Cu2Se3Si (space group Cm, #8), Cm ordering, 50% unlike pairs by DFT (r2SCAN) → cell volume per atom 20.9 Å³/atom